Computed values

DFT (LDA) gives Al3Zr (space group P4/mmm) a density of states within about 0.2 eV of the Fermi level of 0.655 states/eV per atom. mBEEF gives SrCaAg2Au2Si4 (space group C222) (on the lattice of SrCaAg2Cu2Si4) a density of states within about 0.2 eV of the Fermi level of 0.250 states/eV per atom. DFT-HSE06 gives Rh2ZnAl (space group Fm-3m, No. 225) a density of states within about 0.2 eV of the Fermi level of 0.217 states/eV per atom and a mean Fermi velocity of 10.12 10⁵ m/s. optB88-vdW predicts that Heusler ScPd2In has a density of states within about 0.2 eV of the Fermi level of 0.520 states/eV per atom and a mean Fermi velocity of 6.318 10⁵ m/s. OFR2 gives La3CoSn (space group Pm-3m, No. 221) (biaxial ε∥ = -0.8%, (111) plane) a density of states within about 0.2 eV of the Fermi level of 0.712 states/eV per atom, an energy relative to the unstrained cell of 1.546 meV/atom and a mean in-plane stress, positive in tension of -0.947 GPa. optB88-vdW predicts that Ba4Zn (space group I4/m) has a density of states within about 0.2 eV of the Fermi level of 1.174 states/eV per atom. MS-PBEl predicts that MgZrCu4 (space group F-43m, No. 216) has a density of states within about 0.2 eV of the Fermi level of 0.414 states/eV per atom. r2SCAN+SOC predicts that In5N2As3 (space group R3m) (at 3 GPa) has a density of states within about 0.2 eV of the Fermi level of 0.084 states/eV per atom. MS0 gives MnFe2Si (space group Fm-3m) (-0.75% uniaxial strain along [001]) a density of states within about 0.2 eV of the Fermi level of 0.376 states/eV per atom, a mean Fermi velocity of 2.137 10⁵ m/s, a spin polarisation near the Fermi level of 99.98 %, a largest spin moment on one atom of 2.594 μB, an energy relative to the unstrained cell of -24.39 meV/atom and a uniaxial stress, positive in tension of 4.963 GPa. DFT-PBEsol gives Sc4InN2S (space group P-6m2, No. 187) a density of states within about 0.2 eV of the Fermi level of 0.440 states/eV per atom, a shear modulus (Hill average) of 85.15 GPa, a Young's modulus (Hill average) of 208.0 GPa, an elastic constant C11 of 241.4 GPa, an elastic constant C12 of 72.10 GPa and an elastic constant C13 of 63.11 GPa. DFT-PBEsol gives Ti4RuCu (space group P4/mmm, No. 123) (at the lattice parameters of Ti4RuAg) a density of states within about 0.2 eV of the Fermi level of 0.686 states/eV per atom, a Drude plasma energy (mean over directions) of 3.510 eV, a Drude plasma energy (in the basal plane) of 3.969 eV, a Drude plasma energy (along c) of 2.335 eV, a resistivity times mean free path, ρλ (mean over directions) of 15.46 10⁻¹⁶ Ω m² and a resistivity times mean free path, ρλ (in the basal plane) of 11.74 10⁻¹⁶ Ω m². DFT (LDA) predicts that CoZn3 (space group I4/mmm) has a density of states within about 0.2 eV of the Fermi level of 0.557 states/eV per atom and a mean Fermi velocity of 3.643 10⁵ m/s. SCAN+rVV10 predicts that LaCoIn5 (space group P4/mmm, No. 123) has a density of states within about 0.2 eV of the Fermi level of 0.362 states/eV per atom. DFT-HSE06 predicts that CuTl3Sb2Te2 (space group P-4m2, No. 115) has a density of states within about 0.2 eV of the Fermi level of 0.041 states/eV per atom. PBEsol+SOC predicts that CrB-type YSi (+3% equibiaxial strain in (100), other strain components zero) has a density of states within about 0.2 eV of the Fermi level of 0.588 states/eV per atom and a mean Fermi velocity of 4.083 10⁵ m/s. DFT-HSE06 gives B20 CrGe a density of states within about 0.2 eV of the Fermi level of 0.554 states/eV per atom, a spin polarisation near the Fermi level of -32.12 % and a largest spin moment on one atom of 3.570 μB.